When HCOOH* → COOH* + H* on Ru(0001) precovered with 9.8 CO/nm² (simulation cell of 1.02 nm² in the surface plane) is calculated with rev-vdW-DF2, the length of the breaking C-H bond in the transition state is 1.27 Å, the ν_imag of the transition state (magnitude, slab frozen) is 147 cm-1, the q_Bader(ads) at the TS is -0.16 e and the change in forward activation energy on including zero-point energy is -0.13 eV.